## IrIn2 (Fm-3m)
LDA results
remark: without LO-TO splitting
highest Γ-point phonon frequency: 154 1/cm